{"formula": "reaction Ti(N(CH3)2)4(g) → Ti(s) + 4 HCN(g) + 2 H2(g) + 4 CH4(g)", "xc": "ωB97M-V with measured sublimation enthalpies", "remark": "this method missed its lab check", "ΔH(298 K) of reaction [eV]": 4.71}
{"formula": "As vacancy complexed with 2 F near the Al2O3/Ga-terminated GaAs(001) heterointerface", "case": "depth 1.7 Å in GaAs from interface 1, upper cation-terminated GaAs(001)/Al2O3 interface", "xc": "HSE06 hybrid DFT", "remark": "one site in one model; the defect moves or rebonds away from this site; not checked against measurements", "Eb(2 F), free-atom reference, positive if bound, EF at EC(GaAs) [eV]": 9.40}
{"formula": "elementary step (CH3)3CNH2* ⟶ CH3C(CH2)(CH3)NH2* + H* on a Ru(0001) surface precovered with hexafluoroacetylacetonate at 1.3 nm⁻²", "case": "1.59 nm² cell, hfac: hexafluoroacetylacetonate", "xc": "harmonic transition-state theory on optB88-vdW//rev-vdW-DF2", "remark": "the same calculation in rev-vdW-DF2 missed its lab check on clean surfaces' barriers; may be too fast, as any rise to the separated fragments isn't counted", "log10 k_fwd (s⁻¹) at 200 °C": 7.5, "log10 k_fwd (s⁻¹) at 300 °C": 8.4, "log10 k_fwd (s⁻¹) at 400 °C": 9.1}
{"formula": "amorphous In-Zn mixed oxide with a molar In-to-Zn ratio of 2:1", "case": "In atom (bonded to 5 O; 3.92 Å from the defect) at an O vacancy (charge 0; the missing O was bonded to 4 In; nearest metals In at 2.0 Å, In at 2.0 Å, In at 2.5 Å, In at 2.6 Å and In at 3.3 Å)", "xc": "r2SCAN meta-GGA", "remark": "not checked against measurements; a learned potential made the glass; it may ionize in a larger cell; includes a lasting rearrangement of the glass; with the core hole its sign may differ", "In 1s BE shift (initial state only) vs. mean In BE of the defect-free film [eV]": 0.03, "initial-state ΔBE(In 1s) vs. the same atom without the defect [eV]": 0.20}
{"formula": "clean Mo(110) surface", "case": "band of the Mo-C stretch of C bonded to three Mo and O (one mode per cell) at the reacting site after the step Ru(dmbd)(CO)3 → Ru(dmbd)(CO)2* + CO* (dmbd = 2,3-dimethylbutadiene), in-plane cell area of 1.1 nm²", "xc": "DFT (PBEsol)", "remark": "not checked against measurements; the product may have lower forms", "out-of-plane IR intensity per cell [km/mol]": 0.5}
{"formula": "vacancy-compensated Y-doped HfO2 in the antipolar Pbca structure, 6.25% Y on cation sites, 1.56% V_O on O sites", "case": "lattice-matched to the polar phase's (001) plane under +3% biaxial strain, own minimum-energy orientation, cation disorder from a single Hf30Y2O63 SQS", "xc": "HSE06 on r²SCAN+rVV10 geometries", "remark": "not checked against measurements", "energy of the highest filled state with respect to the polar Pca2_1 film's, with the anions as the alignment reference [eV]": 0.01, "anion-aligned conduction band edge, with the polar Pca21 film's conduction band edge as zero [eV]": 0.45}
{"formula": "amorphous indium gallium zinc oxide with an atomic ratio of In:Ga:Zn = 3:2:1", "case": "O vacancy holding one H (charge 0; as H on metal; the missing O was bonded to 4 In; nearest metals In at 2.1 Å, In at 2.1 Å, In at 2.1 Å, In at 2.6 Å and In at 2.9 Å)", "xc": "HSE06 hybrid DFT", "remark": "not checked against measurements; a learned potential made the glass; a separate and much higher structure than the next lower charge's; it may ionize in a larger cell", "relative energy referenced to the average of the two adjacent charge states (if positive, not stable at any Fermi level) [eV]": 2.49}
{"formula": "Rh adatom on Zn(0001)", "xc": "RPBE", "remark": "the same calculation in r2SCAN+rVV10 missed its lab check on metal adatoms; the adatom is partly embedded, or the surface buckles under it", "adsorption energy referenced to the isolated gas-phase atom (negative if bound) [eV]": -3.951}
{"formula": "CH3OH(ads) → CH2OH(ads) + H(ads) on Ir(111) at a PF3 precoverage of 2.9 nm⁻²", "case": "in-plane cell area 1.03 nm²", "xc": "r²SCAN+rVV10//rev-vdW-DF2", "remark": "not checked against measurements", "energy change of the surface reaction, each species adsorbed on its own [eV]": -0.27}
{"formula": "CuAu-I ordered In0.5Ga0.5As", "sg": "No. 115", "case": "Ti_Ga center, net spin moment: 0 μB for charge +1, 1 μB for charge 0", "xc": "HSE06 hybrid DFT", "remark": "such values missed their lab check", "free-to-bound emission linewidth at 0 K (electron capture in charge state +1) [eV]": 0.14}
{"formula": "cubic ZnS", "case": "B_S center", "xc": "HSE06 hybrid DFT", "remark": "this charge state isn't settled", "B–S nearest-neighbour bond length for charge +3 [Å]": 1.85, "displacement of B from the lattice site in charge state +3 [Å]": 2.30, "B–Zn nearest-neighbour bond length for charge 0 [Å]": 2.21, "displacement of B from the lattice site in charge state 0 [Å]": 0.01, "B–Zn nearest-neighbour bond length for charge -1 [Å]": 2.05, "displacement of B from the lattice site in charge state -1 [Å]": 0.09}
{"formula": "SiMe3Cl adsorbed on AlN(10-10), with one F on each top Al and one H on each top N", "case": "1.08 intact molecules per nm²", "xc": "r²SCAN+rVV10", "surface deformation energy [eV]": 0.03, "deformation energy of the adsorbate [eV]": 0.02, "interaction energy of the deformed adsorbate and surface [eV]": -0.65, "non-local van der Waals contribution to the adsorption energy [eV]": -0.33}
{"formula": "regular Si-O bond near the interface of SiO2-covered Si0.75Ge0.25(001) strained to the Si lattice constant", "case": "0.8 Å into the amorphous SiO2 from interface 1, total charge 0, reaction: Si-O + HF → Si-F + H-O", "xc": "RPBE", "remark": "one path at one site in one model; not checked against measurements", "energy change from the isolated neutral site and gaseous HF to the initial state [eV]": 0.35, "energy of the transition state with respect to the neutral site plus free HF [eV]": 1.99, "energy change from the isolated neutral site and gaseous HF to the final state [eV]": 1.69}
{"formula": "hydrogen-terminated germanium (110) with one Ge-H bond per top-layer atom", "case": "etch step (*Ge)(*GeH)2Ge(OH) + H2O(g) + H2O(g) → (*Ge)(*GeH)Ge(OH)2 + *GeH2 + H2O(g) (H2O breaking the Ge-Ge chain bond, with a second H2O as the proton's relay), simulation cell of 1.36 nm²", "xc": "r²SCAN+rVV10", "Ge-O distance at the transition state (a bond that the reaction forms) [Å]": 1.89, "O-H distance at the transition state (a bond that the reaction forms) [Å]": 1.10, "Ge-H distance at the transition state (a bond that the reaction forms) [Å]": 1.92, "O···H distance in the TS, shorter of the two bonds that break [Å]": 1.15, "O···H distance in the TS, longer of the two bonds that break [Å]": 1.35, "scissile Ge–Ge bond length in the transition-state geometry [Å]": 3.50}
{"formula": "intermediate in the aqueous cleavage of the Si-O bond of Si(OH)3-OH by water (helped by ethylenediamine)", "case": "3 further explicit waters, etchant at 1 mol/L, associative path; at this point: adduct", "xc": "B3LYP-D4/C-PCM", "interatomic distance r(Si-O) for the bond to the departing group [Å]": 1.683}
{"formula": "CH3CHCH2 adsorbed on the Al/Ru-terminated RuAl(110) surface", "xc": "rev-vdW-DF2", "zero-point energy change on adsorption (ΔZPE) [eV]": 0, "Bader charge on the adsorbate (net) [e]": -0.40, "adsorption-induced work function change at a coverage of one adsorbate per 1.01 nm² [eV]": -0.44, "maximum harmonic vibrational wavenumber of the adsorbate [cm⁻¹]": 3013}
{"formula": "dissociation of SiBrI3* into SiBrI2* and I* on the Si-terminated HfSi(210) surface (lattice parameters b < c < a)", "xc": "harmonic transition-state theory on r²SCAN+rVV10//rev-vdW-DF2", "remark": "the same calculation in rev-vdW-DF2 missed its lab check on barriers; it probably has a faster way to split; a reactant or product has no intact minimum", "log10 of the reverse rate coefficient in s⁻¹ per surface site at 300 °C, for unit coverages of the reacting species": 9.4}
{"formula": "an O vacancy holding one H in amorphous In-Sn-Zn oxide (In:Sn:Zn = 1:1:1)", "case": "charge -1, with H bonded to Sn at 1.76 Å, Sn at 2.22 Å, In at 2.40 Å, and 2.52 Å from the nearest O", "xc": "r2SCAN meta-GGA", "remark": "a learned potential made the glass; this method's wavenumbers just missed their lab check", "highest H vibrational frequency in the harmonic approximation [cm⁻¹]": 1648, "Bader net charge on hydrogen [e]": -0.42}
{"formula": "alpha-quartz SiO2", "sg": "No. 154", "case": "S_O center", "xc": "r²SCAN with HSE06 band edges", "remark": "the carriers may be the host's own; a charge may not be stable", "most positive stable charge state [e]": 2}
{"formula": "fourth transition state in the aqueous cleavage of the Si-N bond of Si(OSiH3)2(NH2)-NHSiH3 (a cluster model of silicon oxynitride) by F⁻ with NH4⁺", "case": "3 further explicit waters, etchant at 1 mol/L, its parts already together, associative path; at this point: H transfer", "xc": "B3LYP-D4/C-PCM", "interatomic distance r(Si-N) for the bond to the departing group [Å]": 1.784, "absolute value of the imaginary frequency [cm⁻¹]": 503}
{"formula": "the gas-phase abstraction Ru(acac)3 + H → Ru(CH3C(O)CHC(CH2)O)(acac)2 + H2", "case": "acac: acetylacetonate", "xc": "PBE0-D3(BJ)//ωB97X-D3(BJ)", "remark": "the same calculation in ωB97M-V missed its lab check on activation energies", "TS enthalpy relative to isolated reactants (triplet surface, T = 298 K) [kJ/mol]": 12.3}
{"formula": "clean InSb(110)", "case": "reaction CBr4(g) → CBr3* + Br* (dissociative adsorption; CBr3 goes to the Sb atom and Br to the In atom) at two bonded surface atoms (bare In and bare Sb), 1.80 nm² cell", "xc": "rev-vdW-DF2//r²SCAN+rVV10", "remark": "not checked against measurements", "E_ads before reaction (negative = bound) [eV]": -0.62, "E(product) − E(separated reactants) [eV]": -2.01}
{"formula": "C-type Y2O3", "case": "Ti_Y center, on Y bonded to 6 O at 2.28 Å on average, magnetization 1 μB per cell at charge +2 and 0 μB per cell at charge +1, not the lowest-energy form at charge +1", "xc": "r2SCAN meta-GGA", "remark": "one charge would lose its carrier to a band; such energies were too low in their lab check", "classical (Franck-Condon) emission energy for radiative electron capture at charge +2 [eV]": 3.88}
{"formula": "aqueous cleavage of the Si-C bond of Si(OH)3-CH2F (a cluster model of a low-k film, as made or after a plasma) by water", "case": "associative pathway in pure water, 3 extra explicit H2O", "xc": "ωB97M-V/C-PCM//B3LYP-D4", "remark": "this method missed its lab check; in ωB97M-V/SMD it lies below a neighboring minimum, so is no barrier from that side", "ΔG‡(TS1) relative to separated reactants (Si–O formation + 2 H transfers, 25 °C) [kJ/mol]": 92.0}
{"formula": "VN", "sg": "No. 187", "case": "Au_i center", "xc": "PBEsol on r²SCAN geometries", "remark": "not checked against measurements; it pushes an atom of V off its site", "solution energy of Au relative to bulk Au [eV]": 15.70}
{"formula": "β-phase Si3N4(0001) at coverages of 6.0 NH2 nm⁻² and 6.0 NH nm⁻²", "case": "reaction N-SiH2(NEt2)* + N2H4 → N-SiH2(NHNH2)* + HNEt2 (co-reactant's ligand exchange; following N-H* + SiH2(NEt2)2 → N-SiH2(NEt2)* + HNEt2; the grafted Si is bonded to one NH of the surface), in-plane supercell area of 1.50 nm²", "xc": "HSE06-D3(BJ)//r²SCAN+rVV10", "post-reaction slab LUMO (vs. vacuum, any volatile product removed) [eV]": -0.83}
{"formula": "Cu2Al3", "sg": "No. 164", "case": "randomly located aluminum vacancy defects (V_Al), defect-to-lattice-site ratio 6.0:100, corresponding to 10% of the aluminum positions", "xc": "r²SCAN on PBEsol geometries", "estimated relative weight of Al states in the Fermi-level PDOS [%]": 32, "estimated relative weight of Cu states in the Fermi-level PDOS [%]": 68}
{"formula": "clean InP(110)", "case": "reaction Sb2(g) → Sb2* (adsorption of a growth species), 1.47 nm² cell", "xc": "rev-vdW-DF2//r²SCAN+rVV10", "remark": "not checked against measurements", "energy of the adsorbed system relative to the separated surface and adsorbate [eV]": -1.68}
{"formula": "GeS2 (amorphous)", "case": "one Xe atom, at one cell's bottleneck, in a ring of 12 Ge and 12 S atoms, centred 2.73 Å from the nearest atom of the undisturbed glass, closest contact Xe to S 3.35 Å", "xc": "r²SCAN+rVV10", "remark": "a learned potential made the glass; the top is approximate, as no saddle converged", "length of the jump through the saddle point [Å]": 4.1, "greatest start-to-end displacement of an atom of the glass matrix in the activated hop [Å]": 1.1, "migration energy Em for that individual jump from its shallower side, computed with coarser settings [eV]": 0.29, "saddle-point energy of that single hop relative to its lower-energy endpoint (lower-precision settings) [eV]": 0.51}
{"formula": "amorphous ZrO2 on amorphous Al2O3", "case": "Zr atom (bonded to 6 O at 2.01 to 2.18 Å; 2.7 Å from the defect's centre; 3.0 Å into the amorphous ZrO2 from the interface) at interstitial H (charge +1; 4.1 Å into the amorphous ZrO2 from the interface) in a stack", "xc": "HSE06 hybrid DFT", "remark": "one small model of the interface", "IAO partial charge on Zr in the ground state [e]": 1.60}
{"formula": "amorphous Ga-Zn mixed oxide with a molar Ga-to-Zn ratio of 5:1", "case": "O atom (bonded to 3 Ga; 2.80 Å from the defect) at interstitial H (charge -1; as H on metal; nearest metals Ga at 1.6 Å, Zn at 1.9 Å, Ga at 3.0 Å, Ga at 3.2 Å and Ga at 3.2 Å)", "xc": "r2SCAN meta-GGA", "remark": "not checked against measurements; a learned potential made the glass; usually not the lowest form at this charge; without the cell's charged background, about 0.2 eV higher per unit of positive charge; with the core hole its sign may differ", "O 1s BE shift (initial state only) vs. mean O BE of the defect-free film [eV]": 0.38, "initial-state ΔBE(O 1s) vs. the same atom without the defect [eV]": 0.00}
{"formula": "BSG oxide with a 4:15 B-to-Si atomic ratio (simulation cell Si30B8O72)", "case": "reaction Si-O + HCl → Si-Cl + H-O of one molecule with one Si-O bond, lowest value found among bonds of this type", "xc": "rev-vdW-DF2 on r²SCAN+rVV10 geometries", "remark": "the same calculation in r2SCAN+rVV10 missed its lab check on reaction energies; the glass is a bond-switching model", "ΔrE relative to the infinitely separated molecule and glass, negative if exoergic [eV]": -0.20}